{"compound": "a-SiO2 on a-InGaZnO4", "system": "In atom (bonded to 3 O at 2.00 to 2.27 Å and 1 N at 2.09 Å; bonded to the added N; 0.1 Å into the amorphous SiO2 from the interface) at an O vacancy with added N (charge -1; 1.3 Å into the amorphous InGaZnO4 from the interface) in a stack", "method": "HSE06", "remark": "one small model of the interface", "In IAO charge (ground state) [e]": 1.20}